Simulation summary

Within DFT (r2SCAN), an O atom (bonded to 1 Ga and 2 Zn; 3.42 Å from the defect) at interstitial H (charge +1; as a hydroxyl; nearest metals In at 2.6 Å, Zn at 2.7 Å, In at 2.8 Å, Ga at 3.0 Å and In at 3.1 Å) in low-density non-crystalline InGaZnO4 (mass density 5.53 g/cm³) (remark: not checked against measurements; a learned potential made the glass; without the cell's charged background, about 0.2 eV higher per unit of positive charge; with the core hole its sign may differ) is found to have an initial-state O 1s binding-energy shift (relative to its element's mean in the defect-free film) of 0.35 eV and an initial-state O 1s binding-energy shift (relative to the same atom without the defect) of 0.00 eV.